## rhombohedral graphitic C3N4 (R3m)
r2SCAN+rVV10 results
net magnetic moment μ: 0.00 Bohr magnetons per atom

## lanthanum platinum silicide La₄Pt₃Si (#31)
r2SCAN meta-GGA results
net magnetic moment μ: 0.00 Bohr magnetons per atom

## lithium magnesium silver silicide Li₂Mg₄Ag₂Si₃ (#71)
r2SCAN meta-GGA results
net magnetic moment μ: 0.00 Bohr magnetons per atom

## herzenbergite (tin monosulfide)
rev-vdW-DF2 results
net magnetic moment μ: 0.00 Bohr magnetons per atom